Calculated properties

- gaseous WF6, name: tungsten hexafluoride: binary-encounter-Bethe (BEB) theory on G0W0 levels//ωB97X-D3(BJ) (remark: not checked against measurements) ⟨σ_ion v⟩ for Maxwellian electrons at kT_e = 2 eV 1.6e-17 m³/s, ⟨σ_ion v⟩ for Maxwellian electrons at kT_e = 3 eV 3.4e-16 m³/s, ⟨σ_ion v⟩ for Maxwellian electrons at kT_e = 5 eV 4.6e-15 m³/s, ⟨σ_ion v⟩ for Maxwellian electrons at kT_e = 10 eV 4e-14 m³/s
- gaseous MoCl2(CO), name: carbonyldichloromolybdenum: binary-encounter-Bethe (BEB) theory on G0W0 levels//ωB97X-D3(BJ) (remark: not checked against measurements; a ground state's spin is unsure) ⟨σ_ion v⟩ for Maxwellian electrons at kT_e = 2 eV 5e-16 m³/s, ⟨σ_ion v⟩ for Maxwellian electrons at kT_e = 3 eV 3.9e-15 m³/s, ⟨σ_ion v⟩ for Maxwellian electrons at kT_e = 5 eV 2.4e-14 m³/s, ⟨σ_ion v⟩ for Maxwellian electrons at kT_e = 10 eV 1.1e-13 m³/s